DFT results

## breakdown of SiH(CH3)3* into SiH(CH3)2* and CH3* on an Ru(0001) surface carrying a preadsorbed O layer of 9.8 atoms per nm², simulation cell of 1.02 nm² in the surface plane
harmonic transition-state theory on rev-vdW-DF2 results
remark: this method missed its lab check on clean surfaces' barriers; the barrier may be too high, as the path starts above the reactants' lowest state; the layer rearranges into a higher form than its reference, and a lower one may exist; any barrier to entering the layer is left out; DFT didn't follow the whole path; may be too fast, as any rise to the separated fragments isn't counted
log10 of the unblocked reaction probability per gas-surface encounter at 300 °C (no blocking by the layer): -7.2

## *(CH3)2NNH2 → *CH3N(CH2)NH2 + *H on C6H6*-precovered Mo(110), 1.7 C6H6* nm⁻², simulation cell of 1.75 nm² in the surface plane
harmonic transition-state theory on r²SCAN+rVV10//rev-vdW-DF2 results
remark: the same calculation in rev-vdW-DF2 missed its lab check on clean surfaces' barriers; any barrier to entering the layer is left out; may be too fast, as any rise to the separated fragments isn't counted
log10 of the unblocked reaction probability per gas-surface encounter at 300 °C (no blocking by the layer): 0.0

## the reaction Rh(CH2CHCH2)3* → Rh(CH2CHCH2)2(CH2CHCH)* + H* on Rh(111) precovered with 1.9 CH2CHCH2 per nm², 1.57 nm² cell
harmonic transition-state theory on rev-vdW-DF2 results
remark: this method missed its lab check on clean surfaces' barriers; the barrier may be far too high, as the path may not begin at the reactant's lowest pose; any barrier to entering the layer is left out; may be too fast, as any rise to the separated fragments isn't counted
log10 of the unblocked reaction probability per gas-surface encounter at 300 °C (no blocking by the layer): 0.0

## reaction Ir(EtCp)(cod)* → Ir(cyclo[C(CHCH3)CHCHCHCH])(cod)* + H* on Ir(211) precovered with 1.1 (EtCp) per nm², 1.82 nm² cell, cod: 1,5-cyclooctadiene
harmonic transition-state theory on RPBE//rev-vdW-DF2 results
remark: the layer rearranges into a higher form than its reference, and a lower one may exist; the search may have missed a lower arrangement of the layer; any barrier to entering the layer is left out; may be too fast, as any rise to the separated fragments isn't counted
log10 of the unblocked reaction probability per gas-surface encounter at 300 °C (no blocking by the layer): -16.4